Simulation summary

Formula  Case  Method  Remark  Result
H–I bond scission in adsorbed HI to give adatoms on bromine-precovered Mo(110) (6.2 Br atoms/nm²)  slab area 1.12 × 10⁻¹⁴ cm² per cell  r2SCAN+rVV10//rev-vdW-DF2  the same calculation in rev-vdW-DF2 missed its lab check on clean surfaces' barriers; the saddle is mainly another motion than the bond's breaking  activation barrier from the adsorbed reactant 0.12 eV; reverse activation barrier from the separately adsorbed products 2.55 eV
Rh(Me-amd)(CO)$_2$(ads) → Rh(CH$_3$NC(CH$_3$)NCH$_2$)(CO)$_2$(ads) + H(ads) on the Rh(111) surface precovered with 10.2 Si atoms per nm²  1.57 nm² cell, Me-amd: N,N'-dimethylacetamidinate  optB88-vdW//rev-vdW-DF2  the same calculation in rev-vdW-DF2 missed its lab check on clean surfaces' barriers; the surface itself rearranges  activation barrier from the adsorbed reactant 1.40 eV
reaction Al(iPr-amd)* → Al* + iPr-amd* on Al-terminated Ni2Al3(10-11)  iPr-amd: N,N'-diisopropylacetamidinate  rev-vdW-DF2  this method missed its lab check; DFT didn't follow the whole path  activation barrier from the adsorbed reactant 0.83 eV
reaction Al(C$_2$H$_5$)I$_2$* → AlI$_2$* + C$_2$H$_5$* on Al/Cu-terminated θ-CuAl$_2$(101)  -  r2SCAN+rVV10//rev-vdW-DF2  the same calculation in rev-vdW-DF2 missed its lab check  activation barrier from the adsorbed reactant 0.66 eV; energy of the transition state relative to the gas-phase reactant -1.42 eV
the reaction Al(C2H5)(acac)* → Al(C2H5)* + acac* on Al/Ru-terminated RuAl(110)  acac: acetylacetonate  RPBE//rev-vdW-DF2  DFT didn't follow the whole path  activation barrier from the adsorbed reactant 0.79 eV
reaction Ir(MeCp)(cod)* → Ir(cyclo[CH2CH2CHCHCH2CHCHCH])(MeCp)* + H* on Ir(100)  cod: 1,5-cyclooctadiene  r2SCAN+rVV10//rev-vdW-DF2  the same calculation in rev-vdW-DF2 missed its lab check  activation barrier from the adsorbed reactant 0.59 eV; energy of the transition state relative to the gas-phase reactant -1.51 eV
reaction Ru(CH2CHCHCH2)(PhEt)* → Ru(CH2CHCHCH2)* + PhEt* on Ru(0001) precovered with 7.5 H per nm²  1.59 nm² cell, PhEt: ethylbenzene  optB88-vdW//rev-vdW-DF2  the same calculation in rev-vdW-DF2 missed its lab check on clean surfaces' barriers; a bond is so stretched that an adsorbate may be little more than its pieces  activation barrier from the adsorbed reactant 0.03 eV
fragmentation of surface-bound SiF$_2$CH$_3$ into CH$_3$ and SiF$_2$ adsorbates on NiSi(010) (Ni and Si in the terminating layer, unit cell edges b < a < c)  -  RPBE//rev-vdW-DF2  -  activation barrier from the adsorbed reactant 1.08 eV
chlorine transfer to the surface (TiCl$_4$* → TiCl$_3$* + Cl*) on Si-terminated C54-TiSi$_2$(111) with an initial H adatom density of 17.6 nm⁻²  slab area 1.36 × 10⁻¹⁴ cm² per cell  optB88-vdW//rev-vdW-DF2  the same calculation in rev-vdW-DF2 missed its lab check on clean surfaces' barriers; the surface itself rearranges; the layer has a lower arrangement that the search missed; the barrier may be too high, as the path starts above the reactants' lowest state; the search may have missed a lower arrangement of the layer; may include a further rebuilding of the surface  activation barrier from the adsorbed reactant 0.82 eV
reaction cyclo[C(CH2CH3)(Si)CHCHCHCH]* → (EtCp)* + Si* on Co/Si-terminated CoSi2(110)  -  r2SCAN+rVV10//rev-vdW-DF2  the same calculation in rev-vdW-DF2 missed its lab check  activation barrier from the adsorbed reactant 0.80 eV